Computed values

Within r²SCAN, a neutral Ga antisite on the P site (GaP) in Ga3NP2 in #44 (30-atom cell, chemical potentials of the pure elements) is found to have a ΔEf of 2.62 eV.